First-principles data

Calculations on the cleavage of the Al–O bond by H$_2$SO$_4$ in water for the Al(OH)$_2$(H$_2$O)-OAl(OH)$_2$(H$_2$O) cluster model of Al$_2$O$_3$ (with 3 extra waters treated explicitly, 1 mol L⁻¹ preassembled etchant, metal first coordinates the incoming group) with LC-ωPBE-D3(BJ)/SMD//B3LYP-D4 (remark: this method missed its lab check; the metal has fewer neighbors than in many solids, so may react far more easily than its film; the metal may hold too few waters; ωB97M-V's barriers on metals are below measured ones; forms with a further bridge, which can be much lower, were left out) yield an activation free energy at 25 °C (largest rise from the reactants or any earlier minimum) of 65.6 kJ mol⁻¹ and a log10 of the pseudo-first-order Eyring rate constant per bond in s⁻¹ at 25 °C and 1 mol/L preassociated etchant of 1.3.
With PBE0-D3(BJ)/SMD//B3LYP-D4, we obtain for aqueous-phase silicon–oxygen bond scission by HF with H$_3$O⁺ participation in silicon oxynitride modeled as the Si(OSiH$_3$)$_2$(NH$_2$)-OSiH$_3$ cluster (associative alternative to the most favorable pathway found, 1 M etchant as a preformed complex, 3 added explicit waters) (remark: this method missed its lab check) an activation free energy at 25 °C (largest rise from the reactants or any earlier minimum) of 47.4 kJ mol⁻¹.
Calculations on the aqueous cleavage of the Si-O bond of SiH3-OSiH3 (a cluster model of hydrogen silsesquioxane) by water (helped by H3PO4) (with 3 extra explicit water molecules and 1 M etchant, via an associative route other than the lowest route identified) with ωB97M-V/SMD//B3LYP-D4 (remark: this method missed its lab check) yield an activation free energy at 25 °C (largest rise from the reactants or any earlier minimum) of 77.8 kJ mol⁻¹.
With PBE0-D3(BJ)/SMD//B3LYP-D4, we obtain for the aqueous cleavage of the Si-N bond of Si(OSi(OH)3)(OH)2-NHSiH3 (a cluster model of nitride with silica on it) by HF with H3O⁺ (microsolvated by 3 additional H2O, c(preassociated etchant) = 1 mol/L, associative path) (remark: this method missed its lab check; ωB97M-V's Si-N barriers are far below those from measured etch rates) an activation free energy at 25 °C (largest rise from the reactants or any earlier minimum) of 28.7 kJ mol⁻¹ and a log10 of the pseudo-first-order Eyring rate constant per bond in s⁻¹ at 25 °C and 1 mol/L preassociated etchant of 7.8.
With LC-ωPBE-D3(BJ)/SMD//B3LYP-D4, we obtain for hydrolysis of the Ge–Si bond in the SiGe cluster model Ge(OH)$_2$F-SiH$_3$ by H2O in aqueous solution (pure water, 3 explicit water molecules added, associative alternative to the lowest pathway identified) (remark: this method missed its lab check; the vibrations don't confirm a saddle; ωB97M-V's barriers for Ge and SiGe are far above those from measured etch rates) an activation free energy at 25 °C (largest rise from the reactants or any earlier minimum) of 197.4 kJ mol⁻¹.
Calculations on Si–Si oxidation by ClO⁻(aq) in silicon modeled as the SiH$_2$(SiH$_3$)-SiH$_3$ cluster (3 extra explicit H2O, [etchant] = 1 M, one-step oxidation, not the lowest path found) with DLPNO-CCSD(T)/CBS//B3LYP-D4 plus ωB97M-V/SMD solvation (remark: this method missed its lab check) yield an activation free energy at 25 °C (largest rise from the reactants or any earlier minimum) of 60.5 kJ mol⁻¹.
Calculations on the aqueous cleavage of the Hf-O bond of Hf(OH)3-OY(OH)2(H2O) (a cluster model of doped or mixed HfO2) by HCl (with 3 extra waters treated explicitly, 1 mol L⁻¹ preassembled etchant, metal first coordinates the incoming group) with ωB97M-V/C-PCM//B3LYP-D4 (remark: this method missed its lab check; the metal has fewer neighbors than in many solids, so may react far more easily than its film; the metal may hold too few waters; ωB97M-V's barriers on metals are below measured ones; forms with a further bridge, which can be much lower, were left out) yield an activation free energy at 25 °C (largest rise from the reactants or any earlier minimum) of 87.6 kJ mol⁻¹ and a log10 of the pseudo-first-order Eyring rate constant per bond in s⁻¹ at 25 °C and 1 mol/L preassociated etchant of -2.6.
With ωB97M-V/SMD//B3LYP-D4, we obtain for the cleavage of the In–P bond by H$_2$SO$_4$ in water for the In(OH)$_2$(H$_2$O)-PH$_2$ cluster model of InP (pathway via initial coordination of the entering group to the metal, an alternative to the lowest one located, 3 additional explicit waters, preassembled etchant at 1 mol/L) (remark: this method missed its lab check; the metal has fewer neighbors than in many solids, so may react far more easily than its film; the metal may hold too few waters; ωB97M-V's barriers on metals are below measured ones) an activation free energy at 25 °C (largest rise from the reactants or any earlier minimum) of 92.6 kJ mol⁻¹.
Calculations on the aqueous cleavage of the Si-C bond of Si(OH)3-CH2NH2 (a cluster model of a low-k film, as made or after a plasma) by OH⁻ (3 further explicit waters, etchant at 1 mol/L, associative path) with DLPNO-CCSD(T)/CBS//B3LYP-D4 plus ωB97M-V/SMD solvation (remark: this method missed its lab check) yield an activation free energy at 25 °C (largest rise from the reactants or any earlier minimum) of 102.9 kJ mol⁻¹ and a log₁₀(k$_{TST}$/s⁻¹) per bond (25 °C, [etchant] = 1 M) of -5.2.
Calculations on water-induced Si-C bond scission in the Si(OH)F$_2$-CH$_2$SiH$_3$ cluster model of SiC or SiCO in aqueous solution (pure water, 3 explicit water molecules added, associative alternative to the lowest pathway identified) with ωB97M-V/C-PCM//B3LYP-D4 (remark: this method missed its lab check) yield an activation free energy at 25 °C (largest rise from the reactants or any earlier minimum) of 167.3 kJ mol⁻¹.
Calculations on the reaction Si(SiH$_3$)(OH)F-SiH$_3$ + HF$_2$⁻ (Si-Si cleavage, aqueous, Si cluster model) (3 extra explicit H2O, [etchant] = 1 M, associative pathway) with ωB97M-V/C-PCM//B3LYP-D4 (remark: this method missed its lab check) yield an activation free energy at 25 °C (largest rise from the reactants or any earlier minimum) of 51.0 kJ mol⁻¹ and a log₁₀(k$_{TST}$/s⁻¹) per bond (25 °C, [etchant] = 1 M) of 3.9.
With LC-ωPBE-D3(BJ)/SMD//B3LYP-D4, we obtain for the aqueous cleavage of the Si-C bond of Si(OH)3-CH2NH2 (a cluster model of a low-k film, as made or after a plasma) by acid hydrolysis with H3O⁺ (3 further explicit waters, etchant at 1 mol/L, an alternative to the lowest path found, associative path) (remark: this method missed its lab check) an activation free energy at 25 °C (largest rise from the reactants or any earlier minimum) of 168.9 kJ mol⁻¹.